[PBEsol] PbSn2ZnSeS3 in #8: directionally averaged hole effective mass (harmonic mean) = 0.378 m_0, VRH shear modulus G = 19.44 GPa, Hill-averaged Young's modulus = 49.56 GPa, highest Γ-point phonon frequency of the simulation cell = 311.9 1/cm, mixing energy relative to PbSn2ZnS4 and PbSn2ZnSe4 in the Cm structure = -3.230 meV per atom, Poisson's ratio (Voigt–Reuss–Hill average) = 0.275